- Si vacancy near the interface of nitrided SiO2 on Si0.75Ge0.25(110) strained to Si, 8.5 angstroms inside the Si₀.₇₅Ge₀.₂₅ from interface 1, at a site with 3 Ge and 1 Si bonds: r2SCAN (remark: one site in one model; the same calculation in HSE06 missed its lab check) transition level above valence band of Si0.75Ge0.25 (0/-1) 0.29 eV
- Cu on Si's site near the interface of pseudomorphic Si0.75Ge0.25 on Si(001), distance from interface 1 into Si₀.₇₅Ge₀.₂₅ = 2.0 Å, 4 bonds to Si: HISS (remark: one site in one model; one charge is only metastable) transition level above valence band of Si0.75Ge0.25 (+1/0) -0.01 eV, transition level above valence band of Si0.75Ge0.25 (-2/-3) 1.32 eV
- near-interfacial Ge_i defect in a heterostructure of HfO₂/SiO₂ on Si₀.₇₅Ge₀.₂₅(001) epitaxially strained to Si, 7.0 Å into the Si0.75Ge0.25 from interface 4, the lower (001) face of Si0.75Ge0.25 against SiO2, bonded to 2 Ge + 4 Si at charge +2, bonded to 3 Si at charge -2: HISS (remark: one site in one model; a metastable level in HSE06; the same calculation in HSE06 missed its lab check) transition level above valence band of Si0.75Ge0.25 (+2/+1) 0.65 eV, transition level above valence band of Si0.75Ge0.25 (+1/0) 0.22 eV